{"compound": "product complex of the gas-phase ligand exchange Cu(iPr-amd) + Al(C2H5)3 → Cu(C2H5) + Al(iPr-amd)(C2H5)2", "system": "singlet; iPr-amd: N,N'-diisopropylacetamidinate", "method": "ωB97X-D3(BJ)", "Mayer bond order of the additional Cu–H bond between the two reactants": 0.14, "length of the additional C-Al bond between the two reactants [Å]": 2.35, "Mayer bond order of the additional C–Al bond between the two reactants": 0.14, "overall charge on the first reactant's atoms by Hirshfeld (stockholder) partitioning [e]": 0.32}